K2Te in Fm-3m, +2% biaxial strain in the (001) plane by PET-MAD-S 1.6 (machine-learned potential) -> energy relative to the unstrained structure 2.897 meV per atom, mean in-plane stress σ∥ (positive = tensile) 0.518 GPa
oldhamite (CaS), +1.6% biaxial strain in the (111) plane by GGA-PBEsol -> energy relative to the unstrained structure 3.739 meV per atom, mean in-plane stress σ∥ (positive = tensile) 1.781 GPa
cooperite (PtS), +1.5% uniaxial strain along [001] by GFN1-xTB (tight binding) (remark: doubtful: it relaxed to a cell whose proportions differ from the given one's by over 8%) -> energy relative to the unstrained structure 1.171 meV per atom, axial stress under uniaxial loading (tensile positive) 1.265 GPa
trigonal GaBP2 in P3m1, +1.2% biaxial strain in the (0001) plane by PET-OMat-S (machine-learned potential) -> energy relative to the unstrained structure 3.093 meV per atom, mean in-plane stress σ∥ (positive = tensile) 2.512 GPa